DFT results

[r²SCAN+rVV10] cubic Ag(100)/orthorhombic Te2SO7(010) stack (remark: this method failed a lab check: work of separation): W_sep = 0.20 J/m²
[r²SCAN+rVV10 with HSE06 band edges] R-3m RbTbSe2(0001) on P42/mbc SeO2(100) (remark: 4f levels left out): VBO (film − the substrate) = 2.58 eV, CBO (film − the substrate) = 0.10 eV
[r²SCAN+rVV10] cubic ScN(100)/trigonal CaI2(0001) stack: W_sep = 0.26 J/m², minimum interfacial distance = 3.43 Å, potential step due to the interface dipole = 0.27 eV
[r²SCAN+rVV10] cubic GaAs(110)/cubic AlAs(110) (remark: this method missed its lab check): CBO (film − the substrate) = -0.19 eV; vs lab value: the interface of GaAs with AlAs: conduction band offset = 0.29 eV (AlAs's edge is the higher, 300 K)
[r²SCAN] film of crystalline Rh3Pt on HfO2, with 7 O/nm² at the interface (remark: a learned potential made the glass): work function of the separated electrode = 6.338 eV, W_sep (unrelaxed) = 1.628 J/m²
[r²SCAN] Sn in Au: d(SFE)/dc = -4.846 mJ/m² per at.%, stacking fault energy at zero solute concentration = 32.428 mJ/m², excess volume per solute atom = 5.087 Å³
[r²SCAN] film of crystalline TaZr on ZrO2, with 2 O/nm² at the interface (remark: a learned potential made the glass): work function of the separated electrode = 3.547 eV, W_sep (unrelaxed) = 3.956 J/m²
[r²SCAN] Be in place of Ge or Si at the interface of Ge on Si(110), 1.59×10¹⁴ per cm²: site energy w.r.t. the main interface site (substitutional, bulk-like Si) = 1.14 eV, energy on the substitutional site in the fifth atomic layer of Si relative to the main interface site = 1.12 eV, energy at the substitutional site in the third Si atomic layer relative to the main interface site = 1.02 eV, energy of the substitutional solute in the first atomic layer on the Si side, relative to the primary interface site = 0.62 eV, energy of the substitutional solute in the first atomic layer on the Ge side, relative to the primary interface site = 0.26 eV, energy difference ΔE (substitutional site in the 2nd Ge atomic plane minus main interfacial site) = 0.00 eV
[r²SCAN+rVV10 with HSE06 band edges] Tl(0001) on ZnWO4(010) (wolframite structure): electron injection barrier = 0.37 eV
[r²SCAN+rVV10 with HSE06 band edges] Ni(111) on Al2SiO5(001) (andalusite structure): electron injection barrier = 3.68 eV
[r²SCAN+rVV10] Au(001)/CaMoO4(001) stack: vertical distance across the interface = 2.52 Å
[r²SCAN+rVV10] cubic InP(110)/tetragonal Cu2HgSiTe4(001) stack: W_sep = 0.55 J/m², minimum interfacial distance = 2.20 Å, potential step due to the interface dipole = 0.04 eV
[r²SCAN with HSE06 band edges] film of crystalline NbAlN2 on Al2O3, with 2 O/nm² at the interface (remark: a learned potential made the glass; doubtful): hole injection barrier = 4.703 eV
[r²SCAN+rVV10] cubic SrTiO3(100) (distorted by relaxation)/orthorhombic SrRuO3(010) stack (remark: this method missed its lab check): film electronic permittivity (out-of-plane) = 5.64
[r²SCAN+rVV10 with HSE06 band edges] cubic TiRu(100)/tetragonal MgSiAs2(101) (remark: this method failed a lab check: a barrier's change between two metals on one substrate): electron injection barrier = 0.83 eV, hole injection barrier = 0.93 eV
[r²SCAN+rVV10] rhombohedral Al2O3(01-12)/cubic NbN(100) stack (remark: this method missed its lab check): out-of-plane static dielectric constant of the film = 9.90